At the r²SCAN level, LaCo2In (Pmma) shows a 5s orbital population per In atom (occupied states) of 1.2, a barycentre of the filled part of the In 5s band referenced to the Fermi energy of -5.79 eV, a 5p orbital population per In atom (occupied states) of 2.2 and a barycentre of the filled part of the In 5p band referenced to the Fermi energy of -2.19 eV. According to r²SCAN, LaCuSi3 (I4mm) has a 5d orbital population per La atom (occupied states) of 2.3, a barycentre of the filled part of the La 5d band referenced to the Fermi energy of -3.78 eV, a 4f orbital population per La atom (occupied states) of 0.3, a barycentre of the filled part of the La 4f band referenced to the Fermi energy of -1.99 eV, a 3d orbital population per Cu atom (occupied states) of 9.6 and a barycentre of the filled part of the Cu 3d band referenced to the Fermi energy of -4.37 eV. At the r2SCAN+U level, Co3U2O8 (Pnnm) shows a 3d orbital population per Co atom (occupied states) of 7.2, a DOS-weighted average of E − E_VBM over occupied Co 3d states of -2.99 eV, a 6d orbital population per U atom (occupied states) of 1.6, a DOS-weighted average of E − E_VBM over occupied U 6d states of -4.18 eV, a 5f orbital population per U atom (occupied states) of 2.6 and a DOS-weighted average of E − E_VBM over occupied U 5f states of -1.45 eV. At the r²SCAN level, Ba3Mg3Ag2 (Pnma) shows a 5p orbital population per Ba atom (occupied states) of 6.0, a barycentre of the filled part of the Ba 5p band referenced to the Fermi energy of -14.35 eV, a 4d orbital population per Ag atom (occupied states) of 9.9 and a barycentre of the filled part of the Ag 4d band referenced to the Fermi energy of -4.97 eV. According to r²SCAN, ZrSi2O6 (C2/c) has a 4d orbital population per Zr atom (occupied states) of 1.7, a DOS-weighted average of E − E_VBM over occupied Zr 4d states of -3.15 eV, a 3p orbital population per Si atom (occupied states) of 0.9, a DOS-weighted average of E − E_VBM over occupied Si 3p states of -4.14 eV, a 2p orbital population per O atom (occupied states) of 5.1 and a DOS-weighted average of E − E_VBM over occupied O 2p states of -2.35 eV. According to r²SCAN, CrVSe3 (P21/m) has a 3d orbital population per Cr atom (occupied states) of 4.8, a DOS-weighted average of E − E_VBM over occupied Cr 3d states of -2.58 eV, a 3d orbital population per V atom (occupied states) of 3.7, a DOS-weighted average of E − E_VBM over occupied V 3d states of -1.85 eV, a 4p orbital population per Se atom (occupied states) of 4.6 and a DOS-weighted average of E − E_VBM over occupied Se 4p states of -3.28 eV. According to r²SCAN, Ca2MnRh4Ge3 (P-4m2) has a 3d orbital population per Mn atom (occupied states) of 5.5, a barycentre of the filled part of the Mn 3d band referenced to the Fermi energy of -3.03 eV, a 4d orbital population per Rh atom (occupied states) of 8.5, a barycentre of the filled part of the Rh 4d band referenced to the Fermi energy of -2.80 eV, a 4s orbital population per Ge atom (occupied states) of 1.5 and a barycentre of the filled part of the Ge 4s band referenced to the Fermi energy of -9.33 eV. According to r²SCAN, Sc2Pt3Sn (P-3m1) has a 5p orbital population per Sn atom (occupied states) of 2.9 and a barycentre of the filled part of the Sn 5p band referenced to the Fermi energy of -4.16 eV. At the r2SCAN+U level, Ag3FeBr2F6 (C2) shows a 4d orbital population per Ag atom (occupied states) of 9.6, a barycentre of the filled part of the Ag 4d band referenced to the Fermi energy of -2.49 eV, a 3d orbital population per Fe atom (occupied states) of 5.5, a barycentre of the filled part of the Fe 3d band referenced to the Fermi energy of -6.16 eV, a 4p orbital population per Br atom (occupied states) of 5.3 and a barycentre of the filled part of the Br 4p band referenced to the Fermi energy of -2.51 eV. At the r²SCAN level, ZrGa2Al (I-4m2) shows a 3p orbital population per Al atom (occupied states) of 2.0 and a barycentre of the filled part of the Al 3p band referenced to the Fermi energy of -3.41 eV. According to r2SCAN+U, Rb2Np(PO4)2 (P-3) has a 4p orbital population per Rb atom (occupied states) of 6.0, a DOS-weighted average of E − E_VBM over occupied Rb 4p states of -9.42 eV, a 6d orbital population per Np atom (occupied states) of 1.4, a DOS-weighted average of E − E_VBM over occupied Np 6d states of -4.48 eV, a 5f orbital population per Np atom (occupied states) of 3.7 and a DOS-weighted average of E − E_VBM over occupied Np 5f states of -0.80 eV. According to r²SCAN, KGaGeO4 (P31c) has a 3p orbital population per K atom (occupied states) of 6.0, a DOS-weighted average of E − E_VBM over occupied K 3p states of -11.06 eV, a 4s orbital population per Ga atom (occupied states) of 0.5, a DOS-weighted average of E − E_VBM over occupied Ga 4s states of -5.71 eV, a 4p orbital population per Ga atom (occupied states) of 0.8 and a DOS-weighted average of E − E_VBM over occupied Ga 4p states of -3.07 eV. At the r²SCAN level, YSc2Rh4Zn (R-3m) shows a 3d orbital population per Zn atom (occupied states) of 10 and a barycentre of the filled part of the Zn 3d band referenced to the Fermi energy of -7.03 eV. At the r2SCAN+rVV10 level, Cs3YTh2Se6 (C2/m) shows a 5p orbital population per Cs atom (occupied states) of 6.0, a barycentre of the filled part of the Cs 5p band referenced to the Fermi energy of -10.53 eV, a 4d orbital population per Y atom (occupied states) of 1.9, a 6d orbital population per Th atom (occupied states) of 2.5, a 5f orbital population per Th atom (occupied states) of 0.5 and a barycentre of the filled part of the Th 5f band referenced to the Fermi energy of -3.33 eV. According to r²SCAN, Ti8C3N4 (C2/m) has a 3d orbital population per Ti atom (occupied states) of 2.6, a barycentre of the filled part of the Ti 3d band referenced to the Fermi energy of -3.47 eV, a 2p orbital population per C atom (occupied states) of 3.4, a barycentre of the filled part of the C 2p band referenced to the Fermi energy of -3.74 eV, a 2p orbital population per N atom (occupied states) of 4.2 and a barycentre of the filled part of the N 2p band referenced to the Fermi energy of -5.34 eV. At the r²SCAN level, RhPtAs (F-43m) shows a 4p orbital population per As atom (occupied states) of 3.4 and a barycentre of the filled part of the As 4p band referenced to the Fermi energy of -6.29 eV.